We ran r2SCAN+rVV10 on C₁₁H₇AuIN [P-1, no. 2] and found that its N 2p orbital occupancy per atom is 2.9, its occupied N 2p band centre relative to the VBM is -5.19 eV, its H 1s orbital occupancy per atom is 0.7, its occupied H 1s band centre relative to the VBM is -5.86 eV, its Au 5d orbital occupancy per atom is 9.6 and its occupied Au 5d band centre relative to the VBM is -2.80 eV.
We ran r2SCAN+U on FeH₂P₃O₁₀ [P2₁/c, no. 14] and found that its first-neighbor distance r(H–O) is 0.98 Å, its first-neighbor distance r(P–O) is 1.50 Å and its first-neighbor distance r(Fe–O) is 1.94 Å.
We ran DFT (r2SCAN) on Pd₈CuGa₂ [Immm, no. 71] and found that its reflectance (λ = 450 nm) is 57 %, its reflectance (λ = 550 nm) is 61 %, its reflectance (λ = 633 nm) is 63 % and its reflectance (λ = 650 nm) is 63 %.
When Pb₃Ga₃Ge₂SbO₁₄ [P321, no. 150] is calculated with hybrid DFT (HSE06), the calculated band gap is 3.87 eV.